DFT-r2SCAN gives the (001) surface plane of P4 V1 [C2/c] (film 8.1 angstroms in thickness) a specific surface energy of 1.00 J/m². DFT-HSE06 gives a neutral Al-on-Be antisite defect in Al1 Be1 In1 Se4 [I$\bar{4}$] (56-atom supercell) a calculated widest gap in the density of states around E$_F$ of 2.413 eV and a calculated energy of the lowest unoccupied state relative to the highest occupied state of 0.000 eV. SevenNet-0 (machine-learned potential) predicts that Al2 O9 Sn1 Sr3 [P$\bar{3}$m1] has a bulk elastic modulus of 149 GPa. DSH gives Cd2 Ge1 P4 Si1 [I$\bar{4}$] (remark: doubtful: the step to a band edge, which was taken from another method's bands, may not hold here) a calculated widest gap in the density of states around E$_F$ of 2.063 eV and a calculated energy of the lowest unoccupied state relative to the highest occupied state of 2.063 eV. BLYP predicts that a (110) thin film of Fe1 Ta1 Zr2 (approx. thickness 9 Å, Mn instead of the outermost Fe) has a calculated energy gap of 0.00 eV. DFT-PBEsol gives the (110) surface plane of Au1 Mg2 Rh1 [P4/mmm] (film 11.4 angstroms in thickness) a specific surface energy of 1.32 J/m². DFT-r2SCAN gives Cd1 Te2 Zn1 [Pmc2$_1$] a heat of formation of -0.55 eV per atom. DFT-PBEsol gives the (001) surface plane of lisiguangite (CuPtBiS$_3$) (film 18.7 angstroms in thickness) an IP of 5.04 eV. MACE-MPA-0 (machine-learned potential) gives Mo3 Si4 [I4/mmm] a volume of 13.8 Å³ per atom. r²SCAN+rVV10 gives Pt substituting for Zn in 2H-ZnSe (1-in-18 replacement) a net spin magnetization integrated over the cell of 2 Bohr magnetons and a largest local spin magnetic moment μ$_{spin}$ of 0.869 Bohr magnetons. DFT-r2SCAN gives As substituting for Ge (site 6 of 9) in Ge9 Si7 [P3m1] (1-in-27 replacement) a calculated energy of the lowest unoccupied state relative to the highest occupied state of 0.000 eV and a calculated widest gap in the density of states around E$_F$ of 0.207 eV. DFT-r2SCAN gives the (001) surface plane of Ge2 Y1 Zn2 [Cmcm] (film 7.9 angstroms in thickness) a specific surface energy of 1.04 J/m². DFT-r2SCAN gives Si substituting for O (site 1 of 2) in trirutile Ta$_2$VO$_6$ (1-in-24 replacement) (remark: not the ground state) a ΔE$_{sub}$ of 8.85 eV. DFT-HSE06 predicts that F substituting for O (next to 2 Al and 1 Ti) in Al4 Ge1 O10 Ti1 [Amm2] (1-in-30 replacement) has a calculated widest gap in the density of states around E$_F$ of 3.152 eV, a calculated energy of the lowest unoccupied state relative to the highest occupied state of 2.162 eV, a net spin magnetization integrated over the cell of 1 Bohr magnetons and a largest local spin magnetic moment μ$_{spin}$ of 0.711 Bohr magnetons. DFT-HSE06 gives Ag2 Ge1 S4 Si1 [Pmn2$_1$] a calculated energy gap of 2.54 eV. DFT-PBEsol predicts that Au5 Zn2 [C2/c] has a heat of formation of -0.15 eV per atom. vdW-DF-C09 predicts that Ag3 Al1 Ca2 Ga4 [P$\bar{4}$m2] has an electronic DOS in a window of about ±0.4 eV centered on the Fermi energy of 0.423 states/eV per atom. DFT-HSE06 predicts that the (101) surface plane of Cu1 Hf5 Zn4 [P4/mmm] (film 9.5 angstroms in thickness) has a calculated energy gap of 0.00 eV. optB88-vdW gives the (100) surface plane of Ga2 Mg4 Sr1 [Cmmm] (film 6.8 angstroms in thickness) an electronic DOS in a window of about ±0.2 eV centered on the Fermi energy of 0.762 states/eV per atom. DFT-PBEsol predicts that Co1 Fe7 [I4/mmm] has a heat of formation of 0.00 eV per atom. r²SCAN+D3(BJ) predicts that Te substituting for S (site 2 of 2) in Al2 Br1 Cl1 S2 [Cm] (1-in-12 replacement) has a calculated widest gap in the density of states around E$_F$ of 3.762 eV and a calculated energy of the lowest unoccupied state relative to the highest occupied state of 3.762 eV. DFT-HSE06 predicts that Rb2In3 [I4/mmm] has a heat of formation of -0.19 eV per atom. DFT-r2SCAN gives Cu2 In2 S3 Se1 [C2] a mean Se–neighbor distance (4 nearest neighbors) of 2.526 Å and a mean S–neighbor distance (4 nearest neighbors) of 2.401 Å. DFT-r2SCAN gives tetragonal SnTiO$_3$ a volume of 13.2 Å³ per atom.